Simulation summary

transition-state theory on rev-vdW-DF2//r²SCAN+rVV10 gives the reaction [C2H3O2]* + Ru(tmm)(CO)3 → [C2H3O2]Ru(tmm)(CO)2* + CO (Ru(tmm)(CO)3 = tricarbonyl(trimethylenemethane)ruthenium) at a full inhibitor layer of acetic acid (bound by AcOH → C2H3O2* + ½ H2; 5.6 per nm²) on bare TiN(100) (1.78 nm² cell, gas at 10 Pa) (remark: not checked against measurements; from a constrained structure, not a true saddle; with estimated vibrations) a log10 of the rate constant of the reaction from the adsorbed state in s⁻¹ (250 °C) of -29.8.
RPBE//rev-vdW-DF2 gives H$_{2}$O* + I* → HI* + OH* on the Si-terminated PtSi(011) surface (b < a < c) (remark: not checked against measurements) a reaction energy (each species adsorbed separately) of 0.35 eV.
DFT-LDA gives rock salt AlN with Zn on 8.33% of the cation sites and V on 4.17% of the cation sites (stress-free, one quasi-random Al42Zn4V2N48 cell) (remark: the same calculation in r2SCAN+rVV10 missed its lab check) an energy relative to the wurtzite phase of 247.0 meV per formula unit.
vdW-DF2 gives HfCl$_{4}$ on W(110) precovered with 0.5 ML O in threefold hollow sites, (2×1) cell (coverage 0.88 per nm², intact) (remark: partly dissociated, with a bond stretched by over 18%; at best metastable, as a reacted form is lower in r2SCAN+rVV10) a shortest bond from adsorbate Hf to surface O of 2.16 Å.
ωB97M-V//ωB97X-D3(BJ) predicts that dissociative attachment (e + PN → P⁻ + N, gas phase) (parent molecule: phosphorus mononitride) (remark: not checked against measurements) has a thermochemical threshold energy at 0 K of 5.50 eV.
HSE06 hybrid DFT gives a Hf interstitial in monoclinic HfO$_{2}$ [P2$_{1}$/c, No. 14] (charge +3, spin 1/2, about C1 symmetry, nucleus: O with 4 Hf at 2.04 to 2.22 Å, 2.04 Å from the atom with the most spin) an isotropic ¹⁷O hyperfine coupling a of -0.39 MHz, an axial ¹⁷O hyperfine coupling b (A∥ = a + 2b) of -3.95 MHz, a net spin on the atom (in its Voronoi cell) of 0.032 electrons and a net p spin on the atom (in its PAW sphere) of 0.010 electrons.
r²SCAN+rVV10 predicts that a restructured, hydroxylated h-La$_{2}$O$_{3}$(0001) surface bearing OH, after OH-to-Cl exchange at 7.5 sites per nm² (1.20 nm² cell) (remark: a rebuilt layer, which a real surface needn't reach) has a mean Bader charge (added Cl bonded to 3 La) of -0.73 e and a mean Cl-La bond length (added Cl bonded to 3 La) of 2.936 Å.
r²SCAN ΔSCF on HSE06 geometries gives an As atom (bonded to 4 In at 2.63 to 2.64 Å; 8.2 Å into the InAs from the interface) in a stack of Al$_{2}$O$_{3}$ on the In-terminated (001) face of InAs (remark: atoms' shifts narrowly missed their lab check; one small model of the interface) a core-level As 3d binding-energy shift (relative to the mean line inside the InAs) of -0.01 eV.
rev-vdW-DF2 gives the reaction Ru(dmbd)(CO)2* → Ru(CO)2* + dmbd* on Al-terminated RuAl(100) (dmbd: 2,3-dimethylbutadiene) (remark: this method missed its lab check; the saddle is mainly another motion than the bond's breaking) an activation barrier from the adsorbed reactant of 0.78 eV.
harmonic transition-state theory on optB88-vdW//rev-vdW-DF2 gives the dissociation of adsorbed CH$_{3}$CH$_{2}$CHC into adsorbed CH$_{2}$CH$_{2}$CHC and H on Ru(0001) (remark: the same calculation in rev-vdW-DF2 missed its lab check on barriers) a log10 of the forward rate constant in s⁻¹ (200 °C) of 5.6, a log10 of the forward rate constant in s⁻¹ (300 °C) of 6.8, a log10 of the forward rate constant in s⁻¹ (400 °C) of 7.6 and a log10 of the backward rate constant in s⁻¹ (300 °C, per site at unit coverages) of 6.8.
LAK on r²SCAN geometries gives an O atom (bonded to 2 Ga and 1 Zn; to 2 Ga and 2 Zn without the defect; 2.34 Å from the defect) at interstitial H (charge +1; as a hydroxyl; nearest metals Zn at 2.5 Å, Zn at 2.5 Å, Zn at 2.7 Å, Zn at 2.9 Å and Zn at 3.2 Å) in amorphous oxide of Ga and Zn in the atomic ratio 1:2 (remark: such values missed their lab check; a learned potential made the glass; includes a lasting rearrangement of the glass; the sign means little, as η is near 1) a quadrupole coupling C_Q of ¹⁷O of -3.32 MHz.
LAK on r²SCAN geometries gives an In atom (bonded to 5 O at 2.05 to 2.28 Å) in reduced-density amorphous InGaZnO$_{4}$ (ρ = 5.24 g cm⁻³) (defect-free, quenched sample 3) (remark: such values missed their lab check, which had only other elements; a learned potential made the glass) a quadrupole coupling C_Q of ¹¹⁵In of 203 MHz.
r²SCAN+rVV10 predicts that the reaction O-H* + Ru(acac)3 → O-Ru(acac)2* + Hacac (Ru(acac)3 = tris(acetylacetonato)ruthenium) at a full inhibitor layer of bis(dimethylamino)dimethylsilane (bound by SiMe2(NMe2)2 + H* → SiC4H12N* + C2H7N; 2.1 per nm²) on amorphous SiO2 with 4.1 OH per nm² (1.45 nm² cell) (remark: not checked against measurements; crowded by its periodic images; one patch of a glass that a learned potential made; the slab has a lower form) has an activation barrier (from the adsorbed state) of 3.14 eV.
ωB97M-V/SMD//B3LYP-D4 with no outer waters and a literature proton hydration energy predicts that the aqueous half-reaction [MoO3Cl]⁻ + H2O + e⁻ ⇌ [MoO2Cl(OH)2]²⁻ (remark: this method missed its lab check; the method's mean absolute error on like measurements is 0.49 V) has a standard reduction potential vs SHE of -0.70 V.
rev-vdW-DF2 predicts that HgI$_{2}$ in the solid state (molecular crystal, space group Cmc21, 2 formula units per primitive cell) has a mean Hg-I bond length of 2.702 Å, a shortest intermolecular I-I contact of 3.86 Å and a shortest intermolecular Hg-I contact of 3.43 Å.
r²SCAN+rVV10 gives tetragonal P42/nmc HfO$_{2}$ with Sr substituting 3.12% of the cation sites and charge-compensating vacancies on 1.56% of the O sites (clamped to the polar phase's (001) plane at -3% biaxial strain, in its own lowest orientation, one quasi-random Hf31SrO63 cell) (remark: not checked against measurements; the tetragonal cell is distorted, and is tetragonal only on average) a shortest edge of the pseudocubic cell of 4.872 Å, a middle edge of the pseudocubic cell of 5.086 Å and a longest edge of the pseudocubic cell of 5.247 Å.
r²SCAN ΔSCF gives a Zn atom (neighbours O at 1.90, 1.93 and 1.96 Å; nearest metal Zn at 2.83 Å; 2.27 Å from the defect) at an O vacancy (charge +2; the missing O was bonded to 1 In and 3 Zn; nearest metals Zn at 2.1 Å, In at 2.2 Å, Zn at 2.3 Å, Zn at 2.4 Å and In at 3.4 Å) in amorphous oxide of In and Zn in the atomic ratio 1:3 (remark: not checked against measurements; a learned potential made the glass; includes a lasting rearrangement of the glass; without the cell's charged background, about 0.2 eV higher per unit of positive charge) a core-level Zn 2p binding-energy shift (relative to its element's mean in the defect-free film) of 0.53 eV.
G0W0@r²SCAN + r²SCAN relaxation energies gives interstitial Ti in rhombohedral LaAlO3 [R-3c] (remark: a lower state may be missing; the guest may have taken a host atom's site; less sure for a partly filled d or f shell; r2SCAN misplaces the host's 4f levels; the host's gap may be too narrow; not converged with the cell's size; not checked against measurements) a transition level above valence band (+4/+2) of 3.24 eV.
RPBE-D3//r²SCAN+rVV10 predicts that TaCl$_{5}$/a-Al$_{2}$O$_{3}$ (7.2 F nm⁻²) (coverage 0.90 per nm², intact) (remark: not checked against measurements; one small patch, and a learned potential made the glass; the surface is metastable, as it has a lower form; a bond of the surface opens) has an adsorption energy (negative if bound) of -1.31 eV.
PBE0-D3(BJ) predicts that the gas-phase reaction AsH2(iPr) → AsH3 + propene (remark: not checked against measurements) has a reaction enthalpy at 298 K of 98.8 kJ/mol and a reaction entropy at 298 K and 1 bar of 151 J/(mol K).
r²SCAN-D4//ωB97X-D3(BJ) gives gaseous Pt(MeCp) (name: (methylcyclopentadienyl)platinum) (remark: not checked against measurements; includes a large, rough spin-orbit shift) an anion vertical detachment energy (the anion is rearranged) of 1.69 eV.
rev-vdW-DF2 gives Ru substituting for one Si atom at a depth of 2.5 Å in Si-terminated tetragonal WSi$_{2}$(112) (remark: this method missed its lab check on pure metals) a substitution energy (Ru taken from solid Ru, Si returned to solid Si) of 1.81 eV and a segregation energy (from the like site 4.4 Å deep, negative if this site is favored) of -0.59 eV.
DFT-LDA predicts that polar orthorhombic (Pca21) Hf0.5Zr0.5O2 with Mg on 3.12% of the cation sites and compensating vacancies on 1.56% of the O sites ((111) film at 0% biaxial strain, one quasi-random Zr16Hf15MgO63 cell, uniform polarization reversal with oxygen crossing the cation planes, through Pbcm) (remark: not checked against measurements) has a switching barrier of 147.0 meV per formula unit, an energy of the reversed state relative to the start, with the dopants left in place of 0.4 meV per formula unit and a spontaneous polarization (half the charge switched along c) of 66.0 μC/cm².
LC-ωPBE-D3(BJ)/SMD//B3LYP-D4 predicts that the solution-phase oxidation by HO$_{2}$⁻ of the Si–Si linkage in SiH$_{2}$F–SiH$_{3}$ (a cluster mimicking silicon, with water as solvent) (3 further explicit waters, etchant at 1 mol/L, multistep oxidation) (remark: this method missed its lab check; the change with temperature is unreliable) has a log10 of the Eyring rate per bond in s⁻¹ (80 °C, 1 mol/L of etchant) of 5.1.